First-principles data

DFT-r2SCAN gives the 193Ir Mössbauer spectrum of LaIrGeSi (space group Cmcm) an Ir quadrupole splitting of -0.25 mm/s, an electric field gradient (EFG) Vzz at iridium nuclei of -1.58 ×10²¹ V/m² and an Ir quadrupolar asymmetry parameter ηQ of 0.40.